r2SCAN meta-GGA run on Zr2Ni12P7 (P-6, No. 174) finished: G-modulus = 81 GPa, tensile modulus = 216 GPa
r2SCAN meta-GGA run on MgCoAl4 (Cmcm, No. 63), (110) facet finished: surface energy = 1.3 J/m²